First-principles data

Crystal  Space group  Case  Method  Remark  Formation energy [eV]
Hf6In2Pd  #189  neutral indium-on-hafnium antisite (13-fold site), pure-element reservoirs, 27-atom supercell  HSE06  doubtful: it includes the strain energy of another functional's geometry  0.40
Ir4SiZn3  #139  neutral oxygen in an interstitial position, pure-element reservoirs, 32-atom supercell  r2SCAN  -  1.52
Mn5Ni6Pt  #47  neutral oxygen in an interstitial position, pure-element reservoirs, 24-atom supercell  BEEF-vdW  doubtful: it includes the strain energy of another functional's geometry  0.05
Ca2Pt4AuSn3  P-4m2  neutral Pt vacancy (site 1 of 3), 30-atom cell, from the pure elements  MACE-MPA-0 (machine-learned potential)  -  1.12
Mo2Ta3W3  #38  neutral molybdenum-on-tantalum antisite (next to 2 Mo, 2 Ta and 4 W), pure-element reservoirs, 32-atom supercell  r²SCAN+SOC  doubtful: it includes the strain energy of another functional's geometry  -0.05
BaRu2AsP  I4mm  neutral P interstitial, 25-atom cell, from the pure elements  r2SCAN  -  0.60
InN4ScY2  #25  neutral yttrium monovacancy (site 2 of 2), pure-element reservoirs, 32-atom supercell  PBEsol  doubtful  8.70
Ta3Au2  I4/mmm  neutral Ta vacancy (next to 2 Au and 12 Ta), 25-atom cell, Ta-rich  r2SCAN  -  3.21
Bi5SbS3Te6  -  neutral S vacancy (site 2 of 3) in a sheet, 30-atom cell, from the pure elements  HSE06  doubtful: it includes the strain energy of another functional's geometry  1.14
GaSc3  #221  neutral gallium monovacancy, Sc-rich limit, 32-atom supercell  LDA  doubtful: it includes the strain energy of another functional's geometry  2.37
N4NbTi4  #87  neutral titanium-on-niobium antisite, pure-element reservoirs, 36-atom supercell  HSE06  doubtful: it includes the strain energy of another functional's geometry  -0.74
AlAsIn2N2  #44  neutral fluorine in an interstitial position, pure-element reservoirs, 30-atom supercell  r2SCAN  -  -2.61
Al3As7Ga4  #5  neutral arsenic monovacancy (site 4 of 4), pure-element reservoirs, 56-atom supercell  r²SCAN+rVV10  doubtful: it includes the strain energy of another functional's geometry  4.24
AlCNNb  #156  neutral niobium monovacancy (next to 4 C), pure-element reservoirs, 36-atom supercell  r2SCAN  -  6.17
YbBi2O4I  P4/mmm  neutral I-on-Bi antisite, 32-atom cell, from the pure elements  PBEsol  -  2.56
Hf2TaS4Se2  P3m1  neutral Ta-on-Hf antisite (next to 6 S), 36-atom cell, from the pure elements  rVV10  -  1.94